First-principles data

compound	symmetry	system	functional	result
Mo3S4Se2	-	sheet, +0.5% biaxial strain in its plane	SevenNet-0 (machine-learned potential)	lowest zone-centre optic mode frequency (negative when imaginary) 72.98 1/cm
monoclinic lanthanum lutetium oxide	No. 11	-	MACE-MPA-0+D3(BJ) (machine-learned potential)	lowest zone-centre optic mode frequency (negative when imaginary) 75.08 1/cm
rhombohedral MgCdSe2	No. 160	-	r2SCAN	lowest zone-centre optic mode frequency (negative when imaginary) 45.10 1/cm; mean electronic dielectric constant ε∞ 5.212; static refractive index n(0) averaged over directions 2.283
CaNi2Si2	I4/mmm	-	SevenNet-l3i5 (machine-learned potential)	lowest zone-centre optic mode frequency (negative when imaginary) 115.0 1/cm
rhombohedral Al2PAs	No. 160	-	WC	lowest zone-centre optic mode frequency (negative when imaginary) 85.34 1/cm
rhombohedral ScBiO3	No. 161	-	PBE	lowest zone-centre optic mode frequency (negative when imaginary) 82.35 1/cm
rhombohedral HgCdSeTe	No. 160	-	PBE	lowest zone-centre optic mode frequency (negative when imaginary) 25.87 1/cm
trigonal InGaP2	No. 156	+1.6% biaxial strain in (0001), no Poisson relaxation	GFN1-xTB (tight binding)	lowest zone-centre optic mode frequency (negative when imaginary) 57.05 1/cm
Y3InC	Pm-3m	+2.4% biaxial strain in the (110) plane, other dimensions held	PBEsol	lowest zone-centre optic mode frequency (negative when imaginary) 85.21 1/cm
hexagonal TaVN2	No. 187	(0001) biaxial strain, ε = -2%	PET-OMAD-S (machine-learned potential)	lowest zone-centre optic mode frequency (negative when imaginary) 222.7 1/cm
tetragonal TiSnSi2O8	No. 115	-	rigid-ion Morse (force field)	lowest zone-centre optic mode frequency (negative when imaginary) 12.83 1/cm
tetragonal BaSrOSe	No. 123	-	PBE	lowest zone-centre optic mode frequency (negative when imaginary) -162.7 1/cm
cubic lutetium oxide	-	-	r2SCAN+D3(BJ)	lowest zone-centre optic mode frequency (negative when imaginary) 82.04 1/cm
orthorhombic Li2PdO2	No. 71	uniaxial [010] strain of -2.25%	PBEsol	lowest zone-centre optic mode frequency (negative when imaginary) 207.9 1/cm; mean electronic dielectric constant ε∞ 5.520
AuCu3-type LuGa3	-	+4.5% axial strain along [111] at fixed cross-section	BLYP	lowest zone-centre optic mode frequency (negative when imaginary) 69.49 1/cm
γ-gallium selenide	-	(0001) biaxial strain, ε = +3%	rVV10	lowest zone-centre optic mode frequency (negative when imaginary) 54.48 1/cm